## V_O + NH complex near the a-SiO2/a-InGaZnO4 interface, 1.6 Å into the amorphous SiO2 from interface 1
DFT-HSE06 results
remark: one site in one model; shallow levels aren't counted; the passivant doesn't stay bonded at the defect
equilibrium charge state for EF = E_VBM of a-InGaZnO4: 2 e
most stable charge state when EF lies at the CBM of a-InGaZnO4: 0.00 e

## oxygen interstitial close to the amorphous Al2O3/amorphous InGaZnO4 interface, 1.5 Å into the amorphous InGaZnO4 from interface 2, bonded to 1 Al + 1 O at charge 0, bonded to 1 Al + 2 In at charge -2
TASK results
remark: one site in one model; shallow levels aren't counted; includes a wider rearrangement of the stack
equilibrium charge state for EF = E_VBM of a-InGaZnO4: 0.00 e
most stable charge state when EF lies at the CBM of a-InGaZnO4: -2 e

## oxygen interstitial close to the amorphous HfO2/amorphous InGaZnO4 interface, 5.5 Å into the amorphous HfO2 from interface 2, bonded to 2 Hf + 1 O at charge +2, bonded to 3 Hf at charge -2
DFT-r2SCAN results
remark: one site in one model; shallow levels aren't counted; the defect moves or rebonds away from this site
equilibrium charge state for EF = E_VBM of a-InGaZnO4: 2 e
most stable charge state when EF lies at the CBM of a-InGaZnO4: -2 e